First-principles data

optB88-vdW//rev-vdW-DF2 predicts that Al–N(CH<sub>3</sub>)<sub>2</sub> bond cleavage, Al(N(CH<sub>3</sub>)<sub>2</sub>)* → Al* + N(CH<sub>3</sub>)<sub>2</sub>*, on Al/Co-terminated CoAl (110) (remark: the same calculation in rev-vdW-DF2 missed its lab check) has an activation barrier from the adsorbed reactant of 1.21 eV.
RPBE//rev-vdW-DF2 gives the cyclo[CH(CH<sub>2</sub>CH<sub>3</sub>)CH<sub>2</sub>CH<sub>2</sub>CH<sub>2</sub>CH<sub>2</sub>](a) → cyclo[C(CH<sub>2</sub>CH<sub>3</sub>)CH<sub>2</sub>CH<sub>2</sub>CH<sub>2</sub>CH<sub>2</sub>](a) + H(a) step on a CoSi<sub>2</sub>(111) slab with Si termination (remark: the reactant is unbound in this method, so this means little) an activation barrier from the adsorbed reactant of 1.55 eV.
rev-vdW-DF2 gives the dissociation of adsorbed NH<sub>3</sub> into adsorbed NH<sub>2</sub> and H on N-precovered Rh(111) (6.0 N atoms per nm²) (lateral cell area: 1.01 nm²) (remark: this method missed its lab check on clean surfaces' barriers; the layer has a lower arrangement that the search missed) an activation barrier from the adsorbed reactant of 1.80 eV, an energy of the transition state relative to the gas-phase reactant of 0.40 eV and an energy of the transition state less that on the clean surface, both relative to the gas of 0.17 eV.
rev-vdW-DF2 gives the reaction Ru(C6H6)(chd)* → Ru(cyclo[CCHCHCHCHCH])(chd)* + H* on Ru(0001) (chd: 1,3-cyclohexadiene) (remark: this method missed its lab check) an activation barrier from the adsorbed reactant of 0.69 eV and an energy of the transition state relative to the gas-phase reactant of -1.06 eV.
rev-vdW-DF2 gives the reaction SiBrCl2* → SiBrCl* + Cl* on Si-terminated NbSi2(10-12) (remark: this method missed its lab check) an activation barrier from the adsorbed reactant of 0.20 eV.
r2SCAN+rVV10//rev-vdW-DF2 predicts that the decomposition of chemisorbed or physisorbed CH<sub>3</sub>NH to surface-bound CH<sub>2</sub>NH and H on Co/Si-terminated CoSi(100) (remark: the same calculation in rev-vdW-DF2 missed its lab check; the slab's lower magnetic state isn't used) has an activation barrier from the adsorbed reactant of 0.81 eV.
r2SCAN+rVV10//rev-vdW-DF2 gives the reaction MoOI3* → MoOI2* + I* on Si-terminated tetragonal MoSi2(112) (remark: the same calculation in rev-vdW-DF2 missed its lab check; the saddle has no imaginary mode on a rigid slab; the barrier may be too low, as DFT didn't follow the whole path) an activation barrier from the adsorbed reactant of 0.44 eV.
optB88-vdW//rev-vdW-DF2 predicts that the reaction CoCp(CO)* → Co(CO)* + (Cp)* on Co(0001) (remark: the same calculation in rev-vdW-DF2 missed its lab check; the saddle has no imaginary mode on a rigid slab; the barrier may be far too high, as the path may not begin at the reactant's lowest pose) has an activation barrier from the adsorbed reactant of 0.81 eV.
optB88-vdW//rev-vdW-DF2 predicts that the dissociation of adsorbed CF<sub>3</sub> into adsorbed CF<sub>2</sub> and F on Ir(111) (remark: the same calculation in rev-vdW-DF2 missed its lab check) has an activation barrier from the adsorbed reactant of 0.31 eV.
RPBE//rev-vdW-DF2 gives P2* -> 2 P* on Si-terminated TaSi<sub>2</sub>(10-12) (remark: the surface itself rearranges) an activation barrier from the adsorbed reactant of 0.55 eV.
optB88-vdW//rev-vdW-DF2 predicts that the reaction AlH3(N(CH3)3)* → AlH3* + N(CH3)3* on Mo(110) precovered with 10.7 F per nm² (lateral cell area: 1.12 nm²) (remark: the same calculation in rev-vdW-DF2 missed its lab check on clean surfaces' barriers; the layer rearranges into a higher form than its reference, and a lower one may exist; an adsorbed state may be short-lived; it may split as it lands; the layer has a lower arrangement that the search missed; the barrier may be too high, as the path starts above the reactants' lowest state; only an estimate, as no saddle converged) has an activation barrier from the adsorbed reactant of 1.74 eV.
optB88-vdW//rev-vdW-DF2 predicts that the surface reaction SiHCl<sub>3</sub>* → SiCl<sub>3</sub>* + H* on the Si-terminated IrSi(011) surface (axes b < a < c) (remark: the same calculation in rev-vdW-DF2 missed its lab check) has an activation barrier from the adsorbed reactant of 0.09 eV and an energy of the transition state relative to the gas-phase reactant of -0.46 eV.
optB88-vdW//rev-vdW-DF2 gives the reaction SiH2Br2* → SiH2Br* + Br* on Si-terminated tetragonal WSi2(112) (remark: the same calculation in rev-vdW-DF2 missed its lab check) an activation barrier from the adsorbed reactant of 0.23 eV and an energy of the transition state relative to the gas-phase reactant of -0.31 eV.
optB88-vdW//rev-vdW-DF2 gives the reaction Al(CH3)* → Al* + CH3* on Al/Ni-terminated NiAl(110) precovered with 12.8 Al per nm² (lateral cell area: 0.94 nm²) (remark: the same calculation in rev-vdW-DF2 missed its lab check on clean surfaces' barriers) an activation barrier from the adsorbed reactant of 0.67 eV and an energy of the transition state less that on the clean surface, both relative to the gas of -0.43 eV.
r2SCAN+rVV10//rev-vdW-DF2 predicts that the reaction Ta((CH3)3CN)(N(CH3)2)3(NH3)* → Ta((CH3)3CN)(N(CH3)2)3(NH2)* + H* on N-terminated ε-TaN(10-11) (remark: the same calculation in rev-vdW-DF2 missed its lab check; further bonds break past the saddle) has an activation barrier from the adsorbed reactant of 0.40 eV.
rev-vdW-DF2 gives CH<sub>3</sub>CH(ads) → CH<sub>2</sub>CH(ads) + H(ads) on Si-terminated NiSi<sub>2</sub>(111) (remark: this method missed its lab check) an activation barrier from the adsorbed reactant of 0.62 eV.
r2SCAN+rVV10//rev-vdW-DF2 gives the reaction SiClCH3* → CH3* + SiCl* on Ni/Si-terminated NiSi(111) (remark: the same calculation in rev-vdW-DF2 missed its lab check) an activation barrier from the adsorbed reactant of 0.96 eV.
optB88-vdW//rev-vdW-DF2 predicts that C<sub>2</sub>H<sub>5</sub>* dissociation to C<sub>2</sub>H<sub>4</sub>* + H* over Al-precovered, Al-terminated RuAl(100) (9.3 adatoms/nm²) (lateral cell area: 1.07 nm²) (remark: the same calculation in rev-vdW-DF2 missed its lab check on clean surfaces' barriers) has an activation barrier from the adsorbed reactant of 1.62 eV, a reverse activation barrier from the separately adsorbed products of 1.15 eV and an energy of the transition state less that on the clean surface, both relative to the gas of 0.57 eV.
RPBE//rev-vdW-DF2 gives the reaction SiF2I2* → SiFI2* + F* on Si-terminated C49-TiSi2(021) (axes a < c < b) (remark: the path may rise further; only an estimate, as no saddle converged; the reactant is unbound in this method, so this means little) an activation barrier from the adsorbed reactant of 0.82 eV.
optB88-vdW//rev-vdW-DF2 predicts that the reaction CH2C(C)NCHC* → CHC(C)NCHC* + H* on Ni(111) (remark: the same calculation in rev-vdW-DF2 missed its lab check) has an activation barrier from the adsorbed reactant of 0.70 eV.
rev-vdW-DF2 predicts that the decomposition of chemisorbed or physisorbed HCHO to surface-bound HCO and H on Al/Sc-terminated Al<sub>3</sub>Sc(111) (remark: this method missed its lab check) has an activation barrier from the adsorbed reactant of 0.92 eV and an energy of the transition state relative to the gas-phase reactant of -1.28 eV.
rev-vdW-DF2 predicts that the reaction MoH* → Mo* + H* on Si-terminated Mo5Si3(110) (remark: this method missed its lab check; the saddle has no imaginary mode on a rigid slab; DFT didn't follow the whole path; the top lies below the separated reactants or products) has an activation barrier from the adsorbed reactant of 0.02 eV.
RPBE//rev-vdW-DF2 predicts that the reaction NH2N* → NH2* + N* on Cu(111) has an activation barrier from the adsorbed reactant of 1.38 eV.
optB88-vdW//rev-vdW-DF2 gives the elementary step *CH<sub>2</sub>CCHCC → *CHCCHCC + *H over Sc/Si-terminated ScSi(010) (lattice parameters ordered c < a < b) (remark: the same calculation in rev-vdW-DF2 missed its lab check) an activation barrier from the adsorbed reactant of 1.00 eV.